According to r2SCAN, orthorhombic Y3ThP4 in Cmmm has a volume of 24 Å³ per atom.